P bound to the Si vacancy in TiSi in Pnma, No. 62 (P adjacent to 2 Si and 7 Ti) was studied in r2SCAN+rVV10 on rescaled r2SCAN geometries (remark: not checked against measurements), where its binding energy of interstitial P to the vacancy (positive if they attract, without zero-point energy) equals 6.49 eV and its binding energy of interstitial P to the vacancy (positive if they attract, with zero-point energy from r2SCAN) equals 6.50 eV.